HSE06 on r2SCAN geometries run on a-InGaZnO4 at a low density of 5.24 g/cm³, O atom (neighbours In at 2.13 Å (which has 5 O), In at 2.16 Å (5 O), In at 2.17 Å (4 O), In at 2.23 Å (6 O); 3.47 Å from the defect) at an O vacancy (charge +1; the missing O was bonded to 1 In and 2 Zn; nearest metals Zn at 2.0 Å, In at 2.2 Å, Zn at 2.9 Å, Ga at 3.1 Å and Ga at 3.3 Å) (remark: not checked against measurements; a learned potential made the glass; it may ionize in a larger cell; this form is never the stable one in HSE06) finished: ¹⁷O isotropic hfcc = -108 MHz, ¹⁷O hyperfine principal value (smallest in magnitude) = -103 MHz, ¹⁷O HFC tensor principal value of intermediate magnitude = -104 MHz, largest-magnitude principal value of the ¹⁷O hyperfine tensor = -118 MHz